First-principles data

formula; case; method; remark; result
GaN (P63mc) with Ca on 2.78% of the Ga sites (1.2×10²¹ cm⁻³); periodic array of neutral dopants, at the undoped r2SCAN lattice, no spin-orbit coupling; TASK on r2SCAN geometries; "not checked against measurements; its carriers are neither clearly free nor bound; the valence band edge is ill-defined"; "shift on doping of the lowest level into which the valence band edge splits (minority spin) -0.115 eV; spectral weight of the lowest level into which the valence band edge splits (minority spin) 46 %; shift on doping of the second-lowest level into which the valence band edge splits (minority spin) 0.167 eV; spectral weight of the second-lowest level into which the valence band edge splits (minority spin) 50 %"
zinc-blende SiC (3C, F-43m) containing 7.6×10²⁰ Mg atoms/cm³ in place of 1.56% of the Si atoms; neutral dopants in a periodic supercell, undoped r2SCAN lattice parameters, without SOC; r2SCAN; "not checked against measurements; the valence band edge is ill-defined"; "shift on doping of the lowest level into which the valence band edge splits (majority spin) -0.241 eV; spectral weight of the lowest level into which the valence band edge splits (majority spin) 22 %; shift on doping of the second-lowest level into which the valence band edge splits (majority spin) 0.067 eV; spectral weight of the second-lowest level into which the valence band edge splits (majority spin) 77 %"
Cd-doped Ge (Fd-3m, 6.8×10²⁰ cm⁻³, 1.56 at.% substitutional Cd); periodically doped with neutral impurities, r2SCAN cell parameters from before doping, excluding SOC, CB edge read at the L point; HSE06 on r2SCAN geometries; not checked against measurements; "shift on doping of the lowest level into which the valence band edge splits -0.658 eV; spectral weight of the lowest level into which the valence band edge splits 19 %; shift on doping of the second-lowest level into which the valence band edge splits 0.326 eV; spectral weight of the second-lowest level into which the valence band edge splits 79 %"
InAlP2:Cd (P-4m2, [Cd] = 3.4×10²⁰ cm⁻³, 3.12% of In sites); chemically ordered alloy, periodic neutral impurities, r2SCAN lattice of the undoped host, spin-orbit coupling neglected; TASK on r2SCAN geometries; not checked against measurements; "shift on doping of the lowest level into which the valence band edge splits -0.260 eV; spectral weight of the lowest level into which the valence band edge splits 12 %; shift on doping of the second-lowest level into which the valence band edge splits 0.076 eV; spectral weight of the second-lowest level into which the valence band edge splits 87 %"
GaP (F-43m) with Ge on 3.12% of the P sites (7.7×10²⁰ cm⁻³); periodic array of neutral dopants, at the undoped r2SCAN lattice, no spin-orbit coupling; LAK on r2SCAN geometries; not checked against measurements; "shift on doping of the lowest level into which the valence band edge splits -0.536 eV; spectral weight of the lowest level into which the valence band edge splits 17 %; shift on doping of the second-lowest level into which the valence band edge splits 0.221 eV; spectral weight of the second-lowest level into which the valence band edge splits 82 %"
Hg-doped GaAs (F-43m, 6.9×10²⁰ cm⁻³, 3.12% of Ga sites substituted); neutral dopants in a periodic supercell, undoped r2SCAN lattice parameters, without SOC; HSE06 on r2SCAN geometries; not checked against measurements; "shift on doping of the lowest level into which the valence band edge splits -0.683 eV; spectral weight of the lowest level into which the valence band edge splits 9 %; shift on doping of the second-lowest level into which the valence band edge splits 0.166 eV; spectral weight of the second-lowest level into which the valence band edge splits 89 %"
AlSb (F-43m) with O on 1.56% of the Sb sites (2.7×10²⁰ cm⁻³); periodic array of neutral dopants, at the undoped r2SCAN+rVV10 lattice, site symmetry 3m, no spin-orbit coupling; LAK on r2SCAN geometries; not checked against measurements; "shift on doping of the lowest level into which the valence band edge splits (majority spin) -0.064 eV; spectral weight of the lowest level into which the valence band edge splits (majority spin) 18 %; shift on doping of the second-lowest level into which the valence band edge splits (majority spin) -0.018 eV; spectral weight of the second-lowest level into which the valence band edge splits (majority spin) 62 %; shift on doping of the third-lowest level into which the valence band edge splits (majority spin) 0.087 eV; spectral weight of the third-lowest level into which the valence band edge splits (majority spin) 14 %"
Cl-doped anatase TiO2 (I41/amd) with 3.12% of the O sites substituted (1.8×10²¹ cm⁻³); q = 0 dopants in a periodic supercell, undoped-host r2SCAN lattice parameters, site symmetry Cs, scalar-relativistic; LAK on r2SCAN geometries; not checked against measurements; "shift on doping of the lowest level into which the valence band edge splits -0.143 eV; spectral weight of the lowest level into which the valence band edge splits 33 %; shift on doping of the second-lowest level into which the valence band edge splits -0.034 eV; spectral weight of the second-lowest level into which the valence band edge splits 41 %"
Si3Ge:O (P-4m2, [O] = 7.5×10²⁰ cm⁻³, 2.08% of Si sites); ordered alloy, periodic neutral dopants, 2Si+2Ge neighbor site, undoped r2SCAN lattice parameters, site sym. mm2, w/o SOC; TASK on r2SCAN geometries; "not checked against measurements; the valence band edge is ill-defined"; "shift on doping of the lowest level into which the valence band edge splits -0.276 eV; spectral weight of the lowest level into which the valence band edge splits 25 %; shift on doping of the second-lowest level into which the valence band edge splits -0.184 eV; spectral weight of the second-lowest level into which the valence band edge splits 44 %; shift on doping of the third-lowest level into which the valence band edge splits 0.559 eV; spectral weight of the third-lowest level into which the valence band edge splits 22 %"
bulk AlN (P63mc) in which thallium occupies 2.78% of the aluminum positions (impurity density 1.3×10²¹ cm⁻³); neutral dopants in a periodic supercell, undoped r2SCAN lattice parameters, without SOC; LAK on r2SCAN geometries; not checked against measurements; "shift on doping of the lowest level into which the valence band edge splits -0.445 eV; spectral weight of the lowest level into which the valence band edge splits 17 %; shift on doping of the second-lowest level into which the valence band edge splits 0.061 eV; spectral weight of the second-lowest level into which the valence band edge splits 79 %"
4H-SiC (space group P6₃mc) in which Se replaces 6.25% of the Si atoms (3.0×10²¹ cm⁻³); neutral dopants periodically arranged on quasi-cubic sites (4 C neighbors, Cs symmetry), undoped lattice constants from r2SCAN, SOC omitted; LAK on r2SCAN geometries; "not checked against measurements; another form is close in energy, and other methods may prefer it"; "shift on doping of the lowest level into which the valence band edge splits -0.085 eV; spectral weight of the lowest level into which the valence band edge splits 44 %; shift on doping of the second-lowest level into which the valence band edge splits 0.040 eV; spectral weight of the second-lowest level into which the valence band edge splits 38 %"
Ge-doped GaP (F-43m, 6.25% of P sites substituted, 1.5×10²¹ cm⁻³); neutral dopants in a periodic supercell, undoped r2SCAN lattice parameters, without SOC; r2SCAN; not checked against measurements; "shift on doping of the lowest level into which the valence band edge splits -0.717 eV; spectral weight of the lowest level into which the valence band edge splits 14 %; shift on doping of the second-lowest level into which the valence band edge splits 0.313 eV; spectral weight of the second-lowest level into which the valence band edge splits 85 %"
Si3Ge:Cd (P-4m2, [Cd] = 7.5×10²⁰ cm⁻³, 2.08% of Si sites); ordered alloy, periodic neutral dopants, 2Si+2Ge neighbor site, undoped r2SCAN lattice parameters, site sym. mm2, w/o SOC; LAK on r2SCAN geometries; "not checked against measurements; another form is close in energy, and other methods may prefer it; its carriers are neither clearly free nor bound; the valence band edge is ill-defined"; "shift on doping of the lowest level into which the valence band edge splits (minority spin) -0.591 eV; spectral weight of the lowest level into which the valence band edge splits (minority spin) 14 %; shift on doping of the second-lowest level into which the valence band edge splits (minority spin) -0.395 eV; spectral weight of the second-lowest level into which the valence band edge splits (minority spin) 24 %; shift on doping of the third-lowest level into which the valence band edge splits (minority spin) 0.345 eV; spectral weight of the third-lowest level into which the valence band edge splits (minority spin) 35 %"
InAlP2 (space group P-4m2) with 12.5% of the Al atoms replaced by C (1.4×10²¹ cm⁻³); ordered-alloy crystal, periodically repeated neutral dopant, fixed undoped r2SCAN cell, mirror-only (m) site, no spin–orbit coupling; LAK on r2SCAN geometries; "not checked against measurements; another form is close in energy, and other methods may prefer it; the valence band edge is ill-defined"; "shift on doping of the lowest level into which the valence band edge splits (majority spin) -0.184 eV; spectral weight of the lowest level into which the valence band edge splits (majority spin) 8 %; shift on doping of the second-lowest level into which the valence band edge splits (majority spin) 0.031 eV; spectral weight of the second-lowest level into which the valence band edge splits (majority spin) 45 %; shift on doping of the third-lowest level into which the valence band edge splits (majority spin) 0.223 eV; spectral weight of the third-lowest level into which the valence band edge splits (majority spin) 12 %"
cubic SrTiO3 (Pm-3m) containing 2.1×10²¹ cm⁻³ substitutional Si on Ti sites (12.5% site fraction); neutral dopants in a periodic supercell, undoped r2SCAN lattice parameters, without SOC; LAK on r2SCAN geometries; not checked against measurements; "shift on doping of the lowest level into which the valence band edge splits 0.003 eV; spectral weight of the lowest level into which the valence band edge splits 22 %; shift on doping of the second-lowest level into which the valence band edge splits 0.160 eV; spectral weight of the second-lowest level into which the valence band edge splits 76 %"
P-substituted In2O3 (Ia-3, 3.12% of In atoms replaced, dopant density 9.5×10²⁰ cm⁻³); periodically repeated neutral dopants, site with 6 O neighbors and point symmetry 2, r2SCAN lattice constants of the pristine host, no SOC; r2SCAN; not checked against measurements; "shift on doping of the lowest level into which the valence band edge splits -0.319 eV; spectral weight of the lowest level into which the valence band edge splits 8 %; shift on doping of the second-lowest level into which the valence band edge splits -0.079 eV; spectral weight of the second-lowest level into which the valence band edge splits 44 %; shift on doping of the third-lowest level into which the valence band edge splits -0.017 eV; spectral weight of the third-lowest level into which the valence band edge splits 23 %"
α-Ga2O3 (R-3c) with a 6.25% Ce fraction on the Ga sublattice (2.6×10²¹ cm⁻³); neutral dopants in a periodic supercell, undoped r2SCAN lattice parameters, without SOC; r2SCAN; "not checked against measurements; dopant states pin the Fermi level, so the carrier count is an estimate"; "shift on doping of the lowest level into which the valence band edge splits (majority spin) -0.110 eV; spectral weight of the lowest level into which the valence band edge splits (majority spin) 27 %; shift on doping of the second-lowest level into which the valence band edge splits (majority spin) -0.026 eV; spectral weight of the second-lowest level into which the valence band edge splits (majority spin) 51 %"
3C-SiC (F-43m) with Tl on 6.25% of the Si sites (3.0×10²¹ cm⁻³); periodic array of neutral dopants, at the undoped r2SCAN lattice, no spin-orbit coupling; TASK on r2SCAN geometries; "not checked against measurements; its carriers are neither clearly free nor bound; the valence band edge is ill-defined"; "shift on doping of the lowest level into which the valence band edge splits -0.628 eV; spectral weight of the lowest level into which the valence band edge splits 32 %; shift on doping of the second-lowest level into which the valence band edge splits 0.334 eV; spectral weight of the second-lowest level into which the valence band edge splits 57 %"
InAlP2:Cd (P-4m2, [Cd] = 3.4×10²⁰ cm⁻³, 3.12% of Al sites); chemically ordered alloy, periodic neutral impurities, r2SCAN lattice of the undoped host, spin-orbit coupling neglected; LAK on r2SCAN geometries; not checked against measurements; "shift on doping of the lowest level into which the valence band edge splits -0.307 eV; spectral weight of the lowest level into which the valence band edge splits 9 %; shift on doping of the second-lowest level into which the valence band edge splits 0.064 eV; spectral weight of the second-lowest level into which the valence band edge splits 89 %"